Computed values

NiPd4In in Cmmm, at 3 GPa by HISS (remark: doubtful: it relaxed to a cell whose proportions differ from the given one's by over 8%) -> calculated energy band gap 0.0 eV
Pd6Mg2B in Fm-3m, #225 by SCAN -> calculated energy band gap 0.0 eV
Sc2FeZn4Ge2 in I4/mmm by PBEsol+SOC -> net magnetization 0.2 μB per atom
Ir5Ni3 in I-4m2, #119, -0.8% isotropic strain within the (001) plane by HSE -> volume per atom 13 A^3/atom
M-yttrium orthoniobate by HSE -> calculated direct gap Eg,dir 5.450 eV, harmonic average of the effective mass of holes over crystal directions 1.699 m_e; vs lab value: optical gap 4.3 eV (luminescence excitation spectrum)
BeCaO2 in I-42d, #122 by PET-OMat-S (machine-learned potential) -> volume per atom 10 A^3/atom
Li2CdSiSe4 in I-42m, #121 by r²SCAN (remark: doubtful) -> harmonic average of the effective mass of holes over crystal directions 1.266 m_e
AlBiTe in Pnma, #62 by vdW-DF-cx -> harmonic average of the effective mass of holes over crystal directions 0.285 m_e
Sc2MnNi2 in Immm, #71 by r²SCAN (remark: not the ground state) -> density of states within about 0.2 eV of the Fermi energy 0.683 states/eV per atom, DOS spin polarization near EF 2.30 %, max. atomic spin moment ms 3.780 Bohr magnetons
PtAgIr6 in P4/mmm, #123 by r²SCAN -> volume per atom 15 A^3/atom
C18H10I2N2 in P2_1/c, #14 by HSE06+D3 (remark: doubtful: two programs disagree under rVV10) -> conduction-band effective mass 2.93 m_e
AgPbSeF in P4/nmm by PET-MAD-S 1.6 (machine-learned potential) -> formation energy per atom -1.2 eV per atom
BiTeSe3 in P2_1/m, #11, at p = 1.5 GPa by HSE -> calculated energy band gap 0.0 eV
Hf2Sn in P6_3/mmc, #194 by GGA-PBEsol -> volume per atom 21 A^3/atom
Ti6TeS in Pm by DFT-LDA (remark: doubtful: it includes the strain energy of another functional's geometry) -> E − E(Amm2 order, 0% unlike pairs) -3.949 meV per atom
TaV2S3Se3 in Cm, #8 by rev-vdW-DF2 -> net magnetization 0.2 μB per atom
Os4Pd5 in I4/mmm, #139 by r²SCAN -> incompressibility 261 GPa
TiNi2 in Immm by AM05 (remark: doubtful: it relaxed to a cell whose proportions differ from the given one's by over 8%) -> density of states within about 0.2 eV of the Fermi energy 0.812 states/eV per atom, average Fermi velocity 2.854 10⁵ m/s
PdPtAu7 in P-31m, #162 by PET-OMat-S (machine-learned potential) -> volume per atom 17 A^3/atom
IrNi5 in P-62m, #189, at p = 16 GPa by HSEsol (remark: doubtful: the cell isn't fully relaxed) -> volume per atom 11 A^3/atom
YIr3Si2 in P6/mmm, #191 by PET-OMat-S (machine-learned potential) -> frequency of the lowest Γ-point optical mode (negative values denote imaginary frequencies) 52.72 cm^-1
ZnAl2C in R-3m, #166 by GGA-PBEsol -> volume per atom 14 A^3/atom
C3H9IPb in P2_1/m, #11 by PET-OMAD-S+D3(BJ) (machine-learned potential) -> formation energy per atom -0.1 eV per atom
Ti2Ni3Cu3 in R32, #155 by EAM (force field) (remark: without LO-TO splitting) -> maximum zone-center phonon frequency (no LO-TO splitting) 312 cm^-1
wolframite indium orthotantalate in P2/c, #13, +2% isotropic strain within the (010) plane by r²SCAN -> calculated energy band gap 4.0 eV
Ti5AgIn4 in P4/mmm, #123 by PET-OMat-S (machine-learned potential) -> c44 73.99 GPa, ν (Hill average) 0.273, isotropic aggregate VP 4.754 km s⁻¹, S-wave velocity of the polycrystalline material 2.656 km s⁻¹, Debye temperature from elastic constants 330.8 K
ordered ZrSe0.75S0.25 in C2, #5 by SCAN+rVV10 -> calculated energy band gap 0.0 eV
Pt4NiCu5 in C2/m, #12 by LDA+SOC -> net magnetization 0.0 μB per atom
MnAu2Sn in Fm-3m, #225, -1.5% strain applied along the [111] axis by MS1 -> net magnetization 1.1 μB per atom
GaBN2 in P3m1, #156, +2% isotropic strain within the (0001) plane by GGA-PBEsol -> out-of-plane strain normal to (0001) -0.623 %
ScHSSe in Cmc2_1, #36, +3% isotropic strain within the (010) plane by r2SCAN+rVV10 -> calculated direct gap Eg,dir 1.747 eV
Nb2TaN3 in I4/mmm, #139 by LAK (remark: doubtful: it includes the strain energy of another functional's geometry) -> formation energy per atom -1.0 eV per atom